Computed values

Crystal & Space group & System & measured & Functional & Remark & Result \\
\hline
SnZrSr2O6 & C2/m, No. 12 & - & - & DFT (PBEsol) & - & average volume per atom 13.5 Å^3/atom \\
Al2B3P4As & R3m, No. 160 & - & - & TASK & - & hole effective mass m_h* harmonically averaged over directions 0.382 m0 \\
niobium pentaiodide (NbI5) & P-1, No. 2 & at a pressure of 6 GPa & NbI5 (phase not stated) at ambient pressure: density = 5.32 g/cm³ & rev-vdW-DF2 & - & a 6.521 Å; unit-cell parameter b 7.088 Å; lattice constant c 9.623 Å; crystal density 6.553 g/cc; mean NN distance 2.681 Å \\
Ti2Ca2O5 & P4/mmm, No. 123 & constrained to the Sr2Ti2O5 lattice & - & PBEsol+DMFT & - & maximum long-time d-shell magnetic moment in the paramagnetic phase 0.203 μB; highest instantaneous on-site magnetic moment of the d electrons 1.318 μB; effective mass enhancement 1.320 \\
ordered InSbS1.5Te1.5 & P2/m, No. 10 & - & - & r2SCAN+D3(BJ) & - & density of states N(E) averaged over approximately E_F ± 0.2 eV 0.217 states/eV per atom \\
Bi2MgK2Rb2 & R-3m, No. 166 & - & - & DFT (PBEsol) & - & average volume per atom 48.7 Å^3/atom \\
SnTeSe4 & C2/m, No. 12 & - & - & r2SCAN+D3(BJ) & - & average volume per atom 26.9 Å^3/atom \\
PtFe2B2 & P4/mbm, No. 127 & constrained to the Fe2NiB2 lattice & - & DFT (PBEsol) & - & net magnetization 0.51 Bohr magnetons per atom \\
SnIrMnTi & F-43m, No. 216 & - & - & MVS & - & average electron effective mass 0.63 m0 \\
CdPb6STe6 & R3m, No. 160 & +0.5% biaxial strain parallel to (0001) & - & r2SCAN meta-GGA & - & strain perpendicular to the (0001) plane -0.518 % \\
YPdGa & P-62m & -2.4% biaxial strain in the (0001) plane & - & r2SCAN-L & - & mean biaxial stress (tension positive) -2.898 GPa \\
AuBaN & C2/c, No. 15 & - & - & r2SCAN meta-GGA & doubtful: the gap is so narrow that the bands may be inverted & average electron effective mass 0.17 m0 \\
YbLiSe2 & R-3m, No. 166 & constrained to the LiYbS2 lattice & - & DFT (PBEsol) & 4f levels left out & hole effective mass m_h* harmonically averaged over directions 0.429 m0; Voigt–Reuss–Hill shear modulus 47.14 GPa; VRH-averaged elastic modulus E 119.3 GPa; C11 155.8 GPa; C12 50.38 GPa \\
Ti3Nb2Si4 & P2_1/c, No. 14 & - & - & DFT (PBEsol) & - & heat of formation -0.86 eV/atom \\
MnRuSi & Cm & - & - & DFT (PBEsol) & - & crystal density 8.608 g/cc; mean NN distance 2.438 Å; a 6.992 Å; unit-cell parameter b 4.043 Å; lattice constant c 5.025 Å; angle β between the conventional lattice vectors a and c 90.02 degrees \\
ScAu6Zn & P4/mmm & - & - & DFT (PBEsol) & - & crystal density 15.83 g/cc; mean NN distance 2.873 Å; a 5.783 Å; lattice constant c 4.054 Å; mean distance between the scandium site and the 12 closest atoms 2.891 Å \\